Calculated properties

At the HSE06+D3(BJ) level, Hg6SeS5 (P1) shows a calculated energy band gap of 2.14 eV.
As measured, SnSe0.8Te0.2 (alloy, Pnma) has an optical gap of 0.6 eV (298 K, Te content approximately 20%, near solubility limit). According to r2SCAN+SOC, Sn5Se4Te (I4/mmm) (remark: doubtful: so small a gap may close between the k-points) has a calculated energy band gap of 0.05 eV.
According to DFT (r2SCAN), Ca2MgSe3 (P-3m1) has a calculated energy band gap of 2.68 eV.
According to hybrid DFT (HSE06), Ca3W2N6 (I4/mmm) ((001) plane strained biaxially by -3.6%) has a calculated energy band gap of 0.00 eV.
According to DFT (LDA), Zn5S2SeTe2 (Cm) ((001)-plane biaxial strain: +2%, cell clamped out of plane) has a calculated energy band gap of 0.81 eV.
Experiment gives SrHfO3 (cubic perovskite, Pm-3m) a band gap of 6.1 eV. At the TPSSh level, SrHfO3 (Cmcm) shows a calculated energy band gap of 4.96 eV.
According to AM05, GeSiO4 (I4_1md) (uniaxial strain ε = +1% along [110]) has a calculated energy band gap of 2.96 eV.
At the DFT (r2SCAN) level, Mg2AgZn2Hg (C2/m) ((001) plane strained biaxially by +1.5%) shows a calculated energy band gap of 0.00 eV.
According to HLE17, CsK3Cl4 (Cmmm) (+1.5% biaxial strain in the (010) plane) has a calculated energy band gap of 6.49 eV.
At the hybrid DFT (HSE06) level, In2Ga2PAs3 (R3m) (P = 1 GPa) shows a calculated energy band gap of 0.66 eV.
At the DFT-PBEsol level, PbNb2GaSb2 (P-4m2) (at the lattice parameters of GeNb2GaSb2) shows a calculated energy band gap of 0.00 eV.
At the DFT-PBEsol level, LaPt2PdSi2 (P-3m1) shows a calculated energy band gap of 0.00 eV.
At the DD-RSH-CAM+SOC level, SnSTe (I2_12_12_1) (-3% strain along [100], no Poisson relaxation) shows a calculated energy band gap of 2.05 eV.
According to DFT-PBEsol, AgZnAsS4 (I-4) has a calculated energy band gap of 1.40 eV.
According to hybrid DFT (HSE06), Pt8Ni2ZnHg (I4/mmm) has a calculated energy band gap of 0.00 eV.
At the hybrid DFT (HSE06) level, In4AuSb2As3 (Imm2) shows a calculated energy band gap of 0.00 eV.
At the PBEsol+DMFT level, marcasite FeS2 (Pnnm) (P = 4 GPa) shows a calculated energy band gap of 0.93 eV.
At the optB88-vdW level, ZrCuAg2 (I-4m2) shows a calculated energy band gap of 0.00 eV.
At the HSE06+D3(BJ) level, Ta6Te3S (Amm2) (-2% uniaxial strain along [010]) shows a calculated energy band gap of 0.00 eV.
According to hybrid DFT (HSE06), Hg3Zn3Se4Te2 (Cm) has a calculated energy band gap of 0.77 eV.
According to HSE12s, Ag2GaBTe4 (I-4) has a calculated energy band gap of 1.77 eV.
At the HISS level, CdZnS2 (P3m1) shows a calculated energy band gap of 2.83 eV.
According to hybrid DFT (HSE06), VTiTaC3 (C2) has a calculated energy band gap of 0.00 eV.
According to evGW0@r2SCAN, Cu2CdSiSeTe3 (Cm) (uniaxial strain ε = -1% along [100]) has a calculated energy band gap of 0.95 eV.